Computed values

beta1-NiZn in P4/mmm | DFT (r2SCAN) | density: 8.91 g/cm3 | energy relative to the most stable decomposition products: -51 meV/atom | cohesive energy (E_coh): 3.32 eV/atom | density of states at the Fermi level: 0.27 per eV per atom
barium disilicide in #191 | DFT (r2SCAN) | density: 4.25 g/cm3 | energy relative to the most stable decomposition products: 63 meV/atom | cohesive energy (E_coh): 4.18 eV/atom | density of states at the Fermi level: 0.62 per eV per atom [experiment: BaSi2 (orthorhombic BaSi2 type, Pnma): density 3.68 g/cm³]
CsCl-type TiRe | DFT (r2SCAN) | density: 13.00 g/cm3 | energy relative to the most stable decomposition products: 49 meV/atom | cohesive energy (E_coh): 6.54 eV/atom | density of states at the Fermi level: 0.71 per eV per atom
K2HI2O6Cl in Pca21 | DFT (r2SCAN) | density: 3.64 g/cm3 | energy relative to the most stable decomposition products: -9 meV/atom | cohesive energy (E_coh): 3.08 eV/atom
NbSCl3 in Cm | r2SCAN+D4 | density: 3.01 g/cm3 | energy relative to the most stable decomposition products: 81 meV/atom
lutetium scandium sulfide (LuScS₂) in #123 | DFT (r2SCAN) | density: 6.35 g/cm3 | energy relative to the most stable decomposition products: 11 meV/atom | cohesive energy (E_coh): 5.65 eV/atom | density of states at the Fermi level: 0.48 per eV per atom
lithium magnesium aluminum hydride (Li₄Mg₂Al₅H₅) in #166 | r2SCAN+rVV10 | density: 1.89 g/cm3 | energy relative to the most stable decomposition products: 86 meV/atom | cohesive energy (E_coh): 2.71 eV/atom | density of states at the Fermi level: 0.18 per eV per atom
FeGa₄As₄Se in #8 | r2SCAN+rVV10 | density: 5.27 g/cm3 | cohesive energy (E_coh): 3.58 eV/atom
zinc silicon phosphide in #33 | DFT (r2SCAN) | density: 3.41 g/cm3 | energy relative to the most stable decomposition products: 8 meV/atom | cohesive energy (E_coh): 3.62 eV/atom [experiment: ZnSiP2 (I-42d): density 3.39 g/cm³ (X-ray)]
Cd-In compound CdIn₃ in #221 | DFT (r2SCAN) | density: 7.52 g/cm3 | density of states at the Fermi level: 0.416 per eV per atom
antimony triiodide in #12 | r2SCAN+rVV10 | density: 4.98 g/cm3 | cohesive energy (E_coh): 2.13 eV/atom [experiment: SbI3 (R-3): cohesive energy 1.73 eV per atom (heats of formation); SbI3 (trigonal (red), AsI3 type, R-3): density 4.93 g/cm³ (powder, 298 K, X-ray density)]
cesium rubidium fluoride (CsRbF₂) in #59 | DFT (r2SCAN) | density: 4.37 g/cm3 | energy relative to the most stable decomposition products: 18 meV/atom | cohesive energy (E_coh): 3.64 eV/atom